First-principles data

formula; system; functional; remark; quantum tunnelling correction factor at 100 °C from the Eckart model for the highest transition state; quantum tunnelling correction factor at 200 °C from the Eckart model for the highest transition state; quantum tunnelling correction factor at 300 °C from the Eckart model for the highest transition state; quantum tunnelling correction factor at 400 °C from the Eckart model for the highest transition state
the gas-phase reaction HfCpCl3 + SiF(OH)(OSiH3)2 → Hf(OSiF(OSiH3)2)Cl3 + CpH; "second reactant: a molecular model of a silanol beside a fluoride; surface modeled: silica"; ωB97M-V//ωB97X-D3(BJ); another of the model's groups binds in the highest saddle, which may lie too low; 3; 1.9; 1.6; 1.4